First-principles data

* WMo2Co2 (space group #107), (100) surface, 10.8 Å film: r2SCAN meta-GGA vacuum work function 3.95 eV
* LaSc2Al3 (space group #123): DFT (PBEsol) formation enthalpy -0.42 eV atom⁻¹
* Sn6GeSi5 (space group #6): HSE12 density of electronic states g(E) within roughly 0.4 eV on either side of the Fermi level 0.018 states/eV per atom
* TiSn4Se10 (space group #164), neutral hydrogen interstitial, 45-atom cell, from the pure elements: DFT-LDA (remark: doubtful: it includes the strain energy of another functional's geometry) energy of formation 0.25 eV